Computed values

| formula | space group | method | remark | E_f [eV atom⁻¹] |
|---|---|---|---|---|
| MgCdHg2Te4 | P3m1, trigonal | r2SCAN meta-GGA | - | -0.50 |
| CsPtH2 | Cmcm, orthorhombic | PET-MAD-S 1.6 (machine-learned potential) | - | -0.35 |
| Fe2Ni3 | I4/mmm, tetragonal | GGA-PBEsol | - | -0.05 |
| VFeCoSn | F-43m, cubic | AM05 | - | -0.12 |
| Y2ScCu3 | P4/mmm, tetragonal | GGA-PBEsol | - | -0.23 |
| Mg3Sr3As4P2 | P-62m, hexagonal | r2SCAN meta-GGA | doubtful: the cells may differ in a second way, such as a distortion that only some of them made, so their differences needn't come from the stated change | -0.90 |
| TlGa3Al2N6 | P3m1, trigonal | SevenNet-0 (machine-learned potential) | - | -0.51 |
| Ge9Sn5 | R3m | r2SCAN meta-GGA | - | 0.05 |
| Sr2Ga2O5 | C2/m, monoclinic | r2SCAN+D3(BJ)-ATM | - | -2.53 |
| LaPt3B | P4mm | PET-OMAD-S (machine-learned potential) | - | -0.84 |
| Ta2GaC | R-3m, rhombohedral | r2SCAN meta-GGA | - | -0.49 |
| MgRh3B | P63/mmc, hexagonal | LAK | doubtful: it includes the strain energy of another functional's geometry | -0.38 |